Task: estimate the r²SCAN result for Mn$_2$AlSi (I4/mmm).
Answer: interband ε2 (0.5 eV) 36, interband ε2 (0.75 eV) 21, interband ε2 (1 eV) 23, interband ε2 (1.25 eV) 25, interband ε2 (1.5 eV) 23 and interband ε2 (2 eV) 21

Task: estimate the r²SCAN result for LaIr$_3$Ga$_2$ (P6/mmm).
Answer: states at the Fermi level per eV per atom of its element (La 5d) 0.52, states at the Fermi level per eV per atom of its element (La 4f) 0.084, states at the Fermi level per eV per atom of its element (Ir 5d) 0.59, states at the Fermi level per eV per atom of its element (Ga 4s) 0.033 and states at the Fermi level per eV per atom of its element (Ga 4p) 0.31

Task: estimate the r²SCAN result for Pd3AgZn (C2/m).
Answer: interband ε2 (3 eV) 9.8 and interband ε2 (5 eV) 5.0

Task: estimate the r2SCAN+rVV10 result for stannite Cu$_2$CdGeTe$_4$.
Answer: mean Bader charge (Cu) 0.21 e, mean Bader charge (Cd) 0.57 e, mean Bader charge (Ge) 0.42 e and mean Bader charge (Te) -0.35 e

Q: What does HSE give for tetragonal Cs2PtCl4 (#123)?
A: The calculated least direct gap is 3.61 eV, the calculated band gap with spin-orbit coupling is 3.32 eV and the calculated least direct gap with spin-orbit coupling is 3.32 eV.

Task: estimate the r²SCAN result for Sc$_2$CoCuIn$_4$ (Amm2).
Answer: formation energy -0.3 eV/atom

Task: estimate the r²SCAN result for FeNi6Ag (P4/mmm).
Answer: mean Bader basin volume (Fe) 10.1 Å³, mean Bader basin volume (Ni) 11.2 Å³ and mean Bader basin volume (Ag) 14.5 Å³

Q: What does r²SCAN give for TaWB (Cmcm)?
A: The mean Bader charge (Ta) is 1.27 e, the mean Bader charge (W) is -0.16 e and the mean Bader charge (B) is -1.11 e.

Task: estimate the r²SCAN result for Ag$_2$F$_5$ (P$\bar{1}$).
Answer: hole mass (at 17° from [111]) 1.4 m_e, hole mass (at 9° from [1−10]) 4.9 m_e and hole mass (at 23° from [11−1]) 6.7 m_e

Task: estimate the r²SCAN result for Zr$_6$PdP$_2$ (P$\bar{6}$2m).
Answer: electrons per atom (filled shells, Zr 4d) 3.1, band centre from the Fermi level (filled shells, Zr 4d) -1.81 eV, electrons per atom (filled shells, Pd 4d) 9.0, band centre from the Fermi level (filled shells, Pd 4d) -4.42 eV, electrons per atom (filled shells, P 3p) 3.8 and band centre from the Fermi level (filled shells, P 3p) -3.86 eV

Task: estimate the r²SCAN result for TaGeSi (P4/nmm).
Answer: plasma frequency 4.23 eV, rms Fermi velocity 5.18 ×10⁵ m/s, resistivity times mean free path 14.9 ×10⁻¹⁶ Ω m², lowest plasma frequency 3.06 eV, highest plasma frequency 4.71 eV and resistivity times mean free path along best axis 12.2 ×10⁻¹⁶ Ω m²

Q: What does r²SCAN give for CaCo$_2$Ga$_2$ (I4/mmm)?
A: The absorption of a small sphere in water (400 to 700 nm) is 19 μm²/μm³ and the absorption of a small sphere in water (700 to 1350 nm) is 3.9 μm²/μm³.

Task: estimate the r2SCAN shifted to the HSE06 gap result for YCuOS (Pmmn).
Answer: calculated onset above band gap 0.08 eV, onset of direct absorption at 10 per μm 3.94 eV, direct absorption at 589 nm 0.00 per μm and efficiency of an ideal solar cell 0.5 μm thick by direct absorption 9.8 %

Q: What does r²SCAN give for Mg$_4$PtAu$_3$ (P4/mmm)?
A: The mean Bader basin volume (Mg) is 5.5 Å³, the mean Bader basin volume (Pt) is 27.8 Å³ and the mean Bader basin volume (Au) is 28.7 Å³.

Q: What does r²SCAN give for Cs$_2$Ca(SeO$_3$)$_2$ (R$\bar{3}$m)?
A: The electrons per atom (filled shells, Cs 5p) is 6.0, the band centre from the valence band top (filled shells, Cs 5p) is -6.71 eV, the electrons per atom (filled shells, Se 4p) is 2.2, the band centre from the valence band top (filled shells, Se 4p) is -4.49 eV, the electrons per atom (filled shells, O 2p) is 5.0 and the band centre from the valence band top (filled shells, O 2p) is -2.16 eV.

Task: estimate the r2SCAN+rVV10 result for SeOCl2 (P21/c).
Answer: formation energy -0.6 eV/atom

Q: What does r²SCAN give for YbIrGe$_3$ (I4mm)?
A: The mean Bader charge (Yb) is 1.50 e, the mean Bader charge (Ir) is -1.30 e and the mean Bader charge (Ge) is -0.07 e.

Q: What does r²SCAN give for Zr$_6$ON (P$\bar{3}$1c)?
A: The permittivity at 633 nm (ε1) is 2.9 and the permittivity at 633 nm (ε2) is 21.

Q: What does r²SCAN give for Mg2CuAu9 (P4/mmm)?
A: The reflectance (450 nm) is 50 %, the reflectance (550 nm) is 55 %, the reflectance (633 nm) is 84 % and the reflectance (650 nm) is 86 %.

Task: estimate the r2SCAN+rVV10 result for CsSnIBr$_2$ perovskite (P4/mmm).
Answer: hole mass (in the ab plane) 0.063 m_e and hole mass (along c) 0.030 m_e

Task: estimate the r²SCAN result for Zr$_2$MoPd (P4/mmm).
Answer: volume 18 Å³/atom

Task: estimate the r²SCAN result for Pb$_2$PtNpO$_6$ (C2/m).
Answer: electron mass (along b) 1.3 m_e and electron mass (along c) 1.6 m_e

Task: estimate the r²SCAN result for Sc$_4$Zr (I4/m).
Answer: magnetisation 0.011 T and spin polarisation at Fermi level 35 %

Q: What does r²SCAN give for Nb$_4$SiC$_2$ (Cmcm)?
A: The bulk modulus is 239 GPa.

Q: What does r²SCAN give for Rh2WIn (P4/mmm)?
A: The states at the Fermi level is 0.48 per eV per atom.

Task: estimate the r²SCAN result for Mg$_3$Ga$_2$Cr$_{12}$Se$_{24}$ (I$\bar{4}$m2).
Answer: electron density of states mass 0.21 m_e, effective density of conduction states at 300 K 2.5e+18 per cm³, distance to the next conduction band of its spin 0.65 eV, distance to the conduction bottom of the other spin 0.13 eV, hole mass 4.7 m_e and hole density of states mass 4.2 m_e

Task: estimate the r²SCAN result for Zr$_7$Zn (Fm$\bar{3}$m).
Answer: formation energy 0.1 eV/atom

Q: What does r²SCAN give for La$_4$NiGe$_3$ (Pmm2)?
A: The plasma frequency is 1.86 eV, the rms Fermi velocity is 2.11 ×10⁵ m/s, the resistivity times mean free path is 33.0 ×10⁻¹⁶ Ω m², the lowest plasma frequency is 0.53 eV, the highest plasma frequency is 2.61 eV and the resistivity times mean free path along best axis is 17.6 ×10⁻¹⁶ Ω m².

Q: What does r2SCAN+rVV10 give for half-Heusler LaPtBi?
A: The electrons per atom (filled shells, La 5d) is 2.2, the band centre from the Fermi level (filled shells, La 5d) is -2.57 eV, the electrons per atom (filled shells, La 4f) is 0.2, the band centre from the Fermi level (filled shells, La 4f) is -2.45 eV, the electrons per atom (filled shells, Pt 5d) is 9.0 and the band centre from the Fermi level (filled shells, Pt 5d) is -3.22 eV.

Task: estimate the r2SCAN+rVV10 result for Fr$_2$SiCl$_6$ (Fm$\bar{3}$m).
Answer: mean electron effective mass 0.67 m_e

Task: estimate the r²SCAN result for Ti$_2$IrPdCu$_2$Al$_2$ (P$\bar{4}$m2).
Answer: formation energy -0.6 eV/atom

Task: estimate the r2SCAN+rVV10 shifted to the HSE06 gap result for triclinic C14H13AgN2O10 (P-1).
Answer: refractive index at 589 nm (at 29° from a) 1.64, refractive index at 589 nm (at 20° from b) 1.78 and refractive index at 589 nm (at 18° from c) 1.93